Calculated properties

At the r2SCAN meta-GGA level, WV₂O₈ (C2) shows a D_calc of 4.98 g/cm^3, a decomposition energy ΔEd (compound minus competing phases) of 41 meV/atom and an atomisation energy per atom of 6.01 eV atom⁻¹.

At the HSE06 hybrid DFT level, GaTlTe₂ (I4/mcm) shows a theoretical minimum vertical gap between the valence and conduction bands of 0.90 eV.